We ran r²SCAN+rVV10 on LuAgP2S6 in P-31c and found that its mean electron mass is 1.60 m_e.
We ran r²SCAN+rVV10 on NaGa4I5 in I4/m and found that its mean electron mass is 0.34 m_e.
We ran r²SCAN+rVV10 on AsTe₃Y₃ in #176 and found that its mean electron mass is 0.41 m_e.
We ran r²SCAN+U on Ba₃NiO₉Ta₂ in #164 and found that its mean electron mass is 1.20 m_e.
We ran r²SCAN+rVV10 on Cl₆Na₂Os in #148 and found that its mean electron mass is 16.00 m_e.
We ran r²SCAN+rVV10 on AgBr₆Cs₂Y in #225 and found that its mean electron mass is 0.45 m_e.
We ran DFT (r2SCAN) on SrPt4P6 in C2/c and found that its mean electron mass is 0.32 m_e.
We ran DFT (r2SCAN) on C-type O₇Si₂Tm₂ and found that its mean electron mass is 0.51 m_e.
We ran r²SCAN+U on CsF₆ScV in #74 and found that its mean electron mass is 5.30 m_e.
When CdF₆K₂Sr in #14 is calculated with DFT (r2SCAN), the mean electron mass is 0.59 m_e.
When AgAl₂Cl₈Cs in #147 is calculated with r²SCAN+rVV10, the mean electron mass is 0.50 m_e.
We ran DFT (r2SCAN) on CuSe₃SrY in #62 and found that its mean electron mass is 0.62 m_e.
When CeKO₄Ti in #129 is calculated with r²SCAN+U, the mean electron mass is 0.98 m_e.
When C₁₅H₁₅F₃N₂O₂S in #2 is calculated with r²SCAN+rVV10, the mean electron mass is 5.30 m_e.
When C₇H₁₁NO₃S in #9 is calculated with r²SCAN+rVV10, the mean electron mass is 1.60 m_e.
We ran r²SCAN+U+rVV10 on F₃OW in #12 and found that its mean electron mass is 0.55 m_e.
We ran r²SCAN+rVV10 on C₁₂H₁₂Cu₂O₄S₄ in #14 and found that its mean electron mass is 4.40 m_e.
When KGdGeSe4 in P21 is calculated with r²SCAN+rVV10, the mean electron mass is 1.20 m_e.
We ran r²SCAN+rVV10 on Ag₃F₈Ta in #21 and found that its mean electron mass is 0.84 m_e.
When MnFeTi(PO4)3 in R3c is calculated with r²SCAN+U, the mean electron mass is 45.00 m_e.
We ran DFT (r2SCAN) on Dy₂K₃NdO₆ in #12 and found that its mean electron mass is 0.71 m_e.
We ran r²SCAN+rVV10 on Rb2HgPuCl6 in P-1 and found that its mean electron mass is 16.00 m_e.
We ran DFT (r2SCAN) on Bi₂O₆SnSr in #146 and found that its mean electron mass is 1.20 m_e.
We ran r²SCAN+rVV10 on Br₄CaH₄Sr₃ in #99 and found that its mean electron mass is 0.54 m_e.